First-principles data

[PBE0] α-quartz SiO2, complex formed by a copper interstitial and a carbon-on-silicon substitution (remark: C_Si–Cu_i can rearrange into a lower defect): (+2/+1) level relative to the valence band maximum = 2.25 eV, (+1/0) level relative to the valence band maximum = 5.32 eV
[hybrid DFT (HSE06)] SrCaF4 [R-3m], vacant strontium site (remark: further charges may be stable): (+1/0) level relative to the valence band maximum = 0.58 eV, (+1/0) level's depth below the conduction band minimum = 8.46 eV, (0/−1) level relative to the valence band maximum = 1.37 eV, (0/−1) level's depth below the conduction band minimum = 7.66 eV, (−1/−2) level relative to the valence band maximum = 1.85 eV, (−1/−2) level's depth below the conduction band minimum = 7.19 eV
[hybrid DFT (HSE06)] Ba5Si2N6 [P2_12_12_1], silicon on the nitrogen site, 4a site at (0.14, 0.56, 0.56) (remark: further charges may be stable): (+3/+2) level relative to the valence band maximum = 0.62 eV, (+3/+2) level's depth below the conduction band minimum = 1.86 eV, (+2/+1) level relative to the valence band maximum = 0.99 eV, (+2/+1) level's depth below the conduction band minimum = 1.48 eV, (+1/−1) level relative to the valence band maximum = 1.43 eV, (+1/−1) level's depth below the conduction band minimum = 1.05 eV
[r²SCAN+rVV10 with HSE06 band edges] K4GeSe4 [P-43n], antimony-on-germanium substitution, 6c site (0.25, 0.5, 0): (+1/0) level relative to the valence band maximum = 1.58 eV, (+1/0) level's depth below the conduction band minimum = 1.66 eV, (0/−1) level relative to the valence band maximum = 2.33 eV, (0/−1) level's depth below the conduction band minimum = 0.90 eV
[r²SCAN with HSE06 band edges] Lu3ScO6 [R-3], native lutetium interstitial: (+3/+2) level relative to the valence band maximum = 3.77 eV, (+3/+2) level's depth below the conduction band minimum = 2.18 eV, (+2/+1) level relative to the valence band maximum = 4.26 eV, (+2/+1) level's depth below the conduction band minimum = 1.69 eV, (+1/0) level relative to the valence band maximum = 5.40 eV, (+1/0) level's depth below the conduction band minimum = 0.55 eV
[hybrid DFT (HSE06)] CaYCuTeSe2 [Cmcm], samarium-on-calcium substitution (remark: 4f levels left out): (+1/0) level relative to the valence band maximum = 1.42 eV, (+1/0) level's depth below the conduction band minimum = 0.04 eV
[DD-RSH-CAM] Sr3Ga2P4 [C2/c], Si on Ga's site: (+1/0) level relative to the valence band maximum = 1.65 eV, (+1/0) level's depth below the conduction band minimum = 0.29 eV, (0/−1) level relative to the valence band maximum = 1.72 eV, (0/−1) level's depth below the conduction band minimum = 0.22 eV
[hybrid DFT (HSE06)] AgGaS2 [Pna2_1], gallium on the silver site (remark: further charges may be stable): (+2/0) level relative to the valence band maximum = 1.50 eV, (+2/0) level's depth below the conduction band minimum = 0.89 eV
[DFT (r2SCAN)] bixbyite In2O3, complex formed by a fluorine interstitial and a magnesium-on-indium substitution (remark: Mg_In–F_i(0) can rearrange into a lower defect; Mg_In–F_i can rearrange into a lower defect): (0/−1) level relative to the valence band maximum = 1.22 eV
[r²SCAN with HSE06 band edges] MgSiO3 perovskite, aluminum-on-silicon substitution (remark: further charges may be stable): (0/−1) level relative to the valence band maximum = 1.31 eV, (0/−1) level's depth below the conduction band minimum = 6.62 eV
[hybrid DFT (HSE06)] LiMg2RuH7 [P6_3/mmc], scandium-on-magnesium substitution: (+1/0) level relative to the valence band maximum = 3.79 eV, (+1/0) level's depth below the conduction band minimum = 0.76 eV, (0/−1) level relative to the valence band maximum = 4.26 eV, (0/−1) level's depth below the conduction band minimum = 0.29 eV
[r²SCAN with HSE06 band edges] Ga2S3 [Imm2], vacant gallium site (remark: further charges may be stable): (−1/−3) level relative to the valence band maximum = 1.60 eV, (−1/−3) level's depth below the conduction band minimum = 0.98 eV
[r²SCAN with HSE06 band edges] Y3Au3Sb4 [I-43d], vacant yttrium site (remark: further charges may be stable): (0/−1) level relative to the valence band maximum = 0.14 eV, (0/−1) level's depth below the conduction band minimum = 0.83 eV, (−1/−3) level relative to the valence band maximum = 0.53 eV, (−1/−3) level's depth below the conduction band minimum = 0.44 eV
[r²SCAN+rVV10 with HSE06 band edges] Mg4SnSe6 [Cc], vacant tin site (remark: further charges may be stable): (+2/0) level relative to the valence band maximum = 0.79 eV, (+2/0) level's depth below the conduction band minimum = 1.89 eV, (0/−2) level relative to the valence band maximum = 1.86 eV, (0/−2) level's depth below the conduction band minimum = 0.82 eV
[r²SCAN with HSE06 band edges] TaVO5 [P2_1/c], chlorine-on-oxygen substitution, 4e (0.42, 0.24, 0.55) (remark: further charges may be stable): (+1/0) level relative to the valence band maximum = 2.85 eV, (+1/0) level's depth below the conduction band minimum = 0.76 eV
[PBE0] alpha-Al2O3, vacant aluminum site (remark: v_Al can rearrange into a lower defect): (0/−1) level relative to the valence band maximum = 1.90 eV, (−1/−2) level relative to the valence band maximum = 2.03 eV, (−2/−3) level relative to the valence band maximum = 2.27 eV